Calculated properties

When LaCu5 (P6/mmm) is measured, the formation enthalpy is -75.7 kJ/mol (298 K). Calculations on intermetallic LaCu5 (F-43m) with OFR2 yield a heat of formation of -0.10 eV atom⁻¹.